Simulation summary

TM gives NbCr3 (Immm) a near-Fermi-level density of states (DOS, window half-width ≈ 0.2 eV) of 0.612 states/eV per atom and an average electron speed at the Fermi level of 5.021 10⁵ m/s.
DFT-LDA gives orthorhombic Rb₂LiSb (Cmcm) an E_form of -0.51 eV atom⁻¹.